CuPd2Ta (I4/mmm) by r2SCAN -> energy relative to the most stable decomposition products 26 meV/atom, DOS at the Fermi level 0.44 per eV per atom